r2SCAN predicts that Sr2PtSn2 in C2/m has a compression modulus of 51 GPa.
r2SCAN predicts that cubic Ti$_{2}$VAl in Fm-3m, #225 has a compression modulus of 120 GPa.
r2SCAN predicts that tetragonal Rh$_{2}$NbIn in I4/mmm, #139 has a compression modulus of 211 GPa.
r2SCAN gives tetragonal Ni$_{9}$GaSi$_{2}$ in P4/mmm, #123 a compression modulus of 227 GPa.
r²SCAN+U predicts that FeSb4O12 in P1 has a compression modulus of 118 GPa.
r2SCAN predicts that orthorhombic GdZn$_{2}$ in Imma, #74 has a compression modulus of 65 GPa.
r²SCAN+rVV10 gives monoclinic In$_{3}$SnBi in P2$_{1}$/m, #11 a compression modulus of 49 GPa.
r2SCAN gives tetragonal Ti$_{2}$VGa in P4/mmm, #123 a compression modulus of 130 GPa.
r2SCAN gives orthorhombic LaSc$_{2}$Ge$_{4}$ in Immm, #71 a compression modulus of 79 GPa.
r2SCAN predicts that monoclinic Tl$_{2}$MoO$_{4}$ in C2, #5 has a compression modulus of 23 GPa.
r2SCAN predicts that tetragonal Sr$_{2}$LaZn in P4mm, #99 has a compression modulus of 21 GPa.
r2SCAN predicts that tetragonal La$_{2}$Ni$_{3}$RuGa$_{4}$ in P-4m2, #115 has a compression modulus of 112 GPa.